Calculated properties

Crystal & System & Method & Remark & Defect-induced Ta 4f XPS binding energy shift in the initial-state approximation, averaged over 2 atoms located 3.5 Å from the center of the defect [eV] \\
\hline
TaN(001)/a-SiO$_2$/TaN(001) stack with 4.0 extra O atoms per nm² & interstitial O (3.3 Å into the electrode from the electrode's outer plane; nearest its centre are O at 0.0 Å, Ta at 2.0 Å and Ta at 2.0 Å) in a stack & PBEsol on r2SCAN geometries & atoms' shifts narrowly missed their lab check; one small model of the interface; includes a wider rearrangement of the stack & 0.04 \\